Computed values

r2SCAN with HSE06 band edges predicts that Pd substituting for Ga (PdGa) in alpha-Ga2O3 (#167) (remark: less sure for a partly filled d or f shell; the host's gap may be too narrow) has a (+/0) charge transition level above the VBM of 2.97 eV, a (+/0) charge transition level below the CBM of 1.67 eV, a (0/-) charge transition level above the VBM of 3.47 eV and a (0/-) charge transition level below the CBM of 1.17 eV.